DFT results

r2SCAN run on non-crystalline In-Zn oxide of metal composition In:Zn = 1:3, Zn atom (bonded to 4 O; 3.83 Å from the defect) at interstitial H (charge +1; as a hydroxyl; nearest metals Zn at 2.3 Å, Zn at 2.3 Å, Zn at 2.5 Å, Zn at 2.5 Å and In at 2.6 Å) (remark: not checked against measurements; a learned potential made the glass; without the cell's charged background, about 0.2 eV higher per unit of positive charge; with the core hole its sign may differ) finished: initial-state Zn 1s binding-energy shift (relative to its element's mean in the defect-free film) = 0.07 eV, initial-state Zn 1s binding-energy shift (relative to the same atom without the defect) = 0.02 eV
transition-state theory on rev-vdW-DF2//r2SCAN+rVV10 run on amorphous SiO2 with 4.1 OH per 100 Å² of surface, tricarbonyl(trimethylenemethane)ruthenium adsorbed on a full inhibitor layer of pivalic acid (bound by tBuCOOH + OH* → C5H9O2* + H2O; 2.8 per nm²), less one molecule per cell,, surface cell area 1.45 nm² (remark: not checked against measurements; one patch of a glass that a learned potential made; the slab has a lower form; with estimated vibrations) finished: Arrhenius activation energy of molecular desorption (250 °C) = 0.53 eV, log10 of the rate constant of molecular desorption in s⁻¹ (150 °C) = 11.2, log10 of the rate constant of molecular desorption in s⁻¹ (250 °C) = 12.5
RPBE + harmonic transition-state theory on rescaled r2SCAN geometries and vibrations run on TiN (Fm-3m), S migration by the interstitial mechanism, at rest S takes a site of N and pushes that atom out, under 1 bar of S2, as if the solution stayed dilute and no compound formed (remark: not checked against measurements; the small cell strains the interstitial, raising its energy; the small cell strains the saddle, raising its energy) finished: log10 of the permeability in atoms/(m s) (100 °C) = -106.9, log10 of the permeability in atoms/(m s) (400 °C) = -51.4, log10 of the permeability in atoms/(m s) (800 °C) = -25.5
r2SCAN run on In-Ga-Zn oxide (amorphous, 3:1:1 metal atomic ratio), Zn atom (bonded to 5 O; to 4 O without the defect; 3.97 Å from the defect) at an O vacancy holding two H (charge +2; as one H on metal and a hydroxyl; the missing O was bonded to 3 In and 1 Ga; nearest metals Ga at 1.7 Å, In at 2.3 Å, In at 2.6 Å, In at 2.9 Å and In at 3.3 Å) (remark: not checked against measurements; a learned potential made the glass; without the cell's charged background, about 0.2 eV higher per unit of positive charge; with the core hole its sign may differ) finished: initial-state Zn 1s binding-energy shift (relative to its element's mean in the defect-free film) = 0.25 eV, initial-state Zn 1s binding-energy shift (relative to the same atom without the defect) = 0.14 eV
r2SCAN run on single platinum atom adsorbed on the Si-terminated (110) facet of I4/mmm-structured Pt2Si, unreconstructed surface, lowest-energy termination (remark: not checked against measurements) finished: effective formation energy (against the bulk, stoichiometric crystal at 300 °C) = 0.73 eV
HSE06 ΔSCF on r2SCAN+rVV10 geometries run on a-HfO2 functionalized with OH at 6.7 groups/nm², N atom (bonded to 2 H and C, and to Hf of the surface; donating an H bond to O) of intact adsorbed aniline, adsorption density 0.84 nm⁻² (remark: its lab check passed, but had no case like this; one small patch, and a learned potential made the glass) finished: core-level N 1s binding energy (from the vacuum level of the adsorbate-free surface, calibrated to one measured line) = 404.38 eV
PBE0-D3(BJ)//ωB97X-D3(BJ) run on product complex of the gas-phase ligand exchange Pt(CH3)2(cod) + AlCl3 → Pt(CH3)(cod)Cl + Al(CH3)Cl2, singlet; cod: 1,5-cyclooctadiene (remark: not checked against measurements) finished: enthalpy at 298 K relative to the separated reactants = -102.2 kJ/mol
LAK on r2SCAN geometries run on In-Ga-Zn oxide (amorphous, 5:1:3 metal atomic ratio), O atom (bonded to 4 In; 3.95 Å from the defect) at an O vacancy (charge +2; the missing O was bonded to 4 In; nearest metals In at 2.1 Å, In at 2.4 Å, In at 2.5 Å, In at 2.6 Å and Zn at 3.7 Å) (remark: such values missed their lab check; a learned potential made the glass; the sign means little, as η is near 1) finished: quadrupole coupling C_Q of ¹⁷O = 2.02 MHz